Simulation summary

## ordered In0.5Al0.5P in P-4m2, substitutional Ge on the In site
DFT-HSE06 results
remark: a lower state may be missing; a further charge may be stable; this method missed its lab check
highest stable charge: 1 e

## WO3 in P21/c, interstitial Mn
DD-RSH-CAM results
remark: a lower state may be missing; a further charge may be stable; this method missed its lab check
highest stable charge: 7 e
lowest stable charge: 0.00 e

## ordered Ga0.5Al0.5Sb in P-4m2, substitutional B on the Sb site, atomically ordered alloy
r2SCAN+rVV10 with HSE06 band edges results
remark: a further charge may be stable
highest stable charge: 0.00 e
lowest stable charge: -2 e

## luzonite Ga3AlAs4 in P-43m, interstitial Cu, an ordered alloy
r2SCAN with HSE06 band edges results
remark: a lower state may be missing
highest stable charge: 1 e

## Ga3AlP4 in P-43m, Li on Ga's site, an ordered alloy
DFT-HSE06 results
remark: a charge may not be stable; a further charge may be stable
highest stable charge: 0.00 e

## cristobalite-like germanium(IV) selenide in I-42d, Mo in an interstitial position
r2SCAN+rVV10 with HSE06 band edges results
remark: a lower state may be missing; a further charge may be stable
highest stable charge: 3 e
lowest stable charge: -3 e

## rhombohedral barium metatitanate, substitutional Sc on the Ti site
DD-RSH-CAM results
remark: this method missed its lab check
highest stable charge: 1 e
lowest stable charge: -1 e

## Al on Se's site in free-standing monolayer 1T-PtSe2
DFT-HSE06 results
highest stable charge: 1 e
lowest stable charge: -1 e

## ordered Mg0.5Zn0.5Se in P-4m2, substitutional In on the Zn site, atomically ordered alloy
DD-RSH-CAM results
remark: a lower state may be missing; a further charge may be stable; this method missed its lab check
highest stable charge: 1 e
lowest stable charge: -1 e

## zinc-blende boron monophosphide in F-43m, substitutional Gd on the B site
DD-RSH-CAM results
highest stable charge: 1 e
lowest stable charge: 0.00 e

## alpha-As2Te3 in C2/m, interstitial Pt
r2SCAN+rVV10 with HSE06 band edges results
remark: a lower state may be missing; a further charge may be stable; a charge may not be stable; this method missed its lab check
highest stable charge: 4 e
lowest stable charge: 0.00 e

## cubic lanthanum sesquioxide, substitutional S on the O site
DFT-HSE06 results
remark: a further charge may be stable
highest stable charge: 6 e
lowest stable charge: -1 e

## rhombohedral Sb2Te3 in R-3m, Be on Sb's site
r2SCAN+rVV10 with HSE06 band edges results
remark: this method missed its lab check
highest stable charge: 0.00 e
lowest stable charge: -1 e

## MgAl2O4 spinel in Fd-3m, interstitial Ag
DD-RSH-CAM results
remark: a lower state may be missing; the carriers may be the host's own; a charge may not be stable; a further charge may be stable; this method missed its lab check
highest stable charge: 5 e

## Aurivillius-phase strontium bismuth tantalum oxide in Cmc21, substitutional Cu on the Bi site
r2SCAN with HSE06 band edges results
remark: a further charge may be stable; this method missed its lab check
highest stable charge: 3 e
lowest stable charge: -2 e

## Al3YN4 in Cm, substitutional vanadium on the Y site, atomically ordered alloy
DFT-HSE06 results
remark: this method missed its lab check
highest stable charge: 2 e
lowest stable charge: 0.00 e

## monoclinic As2Se3 in P21/c, Be on As's site, on the 4e site with 3 Se neighbours at a mean 2.42 Å
DD-RSH-CAM results
remark: a further charge may be stable; this method missed its lab check
highest stable charge: 1 e
lowest stable charge: -1 e

## MgZn3Se4 in P-43m, Pd on Zn's site, an ordered alloy
DFT-HSE06 results
highest stable charge: 1 e
lowest stable charge: -1 e

## ordered ZnSe0.25S0.75 in P-43m, substitutional Ge on the Zn site, atomically ordered alloy
DD-RSH-CAM results
remark: a further charge may be stable
highest stable charge: 2 e

## ZrSiO4 in I41/amd, Bi on Si's site
r2SCAN with HSE06 band edges results
remark: this method missed its lab check
highest stable charge: 1 e
lowest stable charge: -1 e

## ordered AlSb0.75As0.25 in P-43m, substitutional Ge on the Al site, atomically ordered alloy
DD-RSH-CAM results
remark: a lower state may be missing; a further charge may be stable; this method missed its lab check
highest stable charge: 1 e

## Ga7AlAs8 in F-43m, Sn on As's site, an ordered alloy, on the 16e site with 4 Ga neighbours at a mean 2.46 Å
r2SCAN with HSE06 band edges results
remark: this method missed its lab check
highest stable charge: 0.00 e
lowest stable charge: -1 e

## MgZn7Se8 in F-43m, Ga on Zn's site, an ordered alloy, on the 24g site with 4 Se neighbours at a mean 2.46 Å
DFT-HSE06 results
remark: a further charge may be stable; this method missed its lab check
highest stable charge: 1 e
lowest stable charge: 0.00 e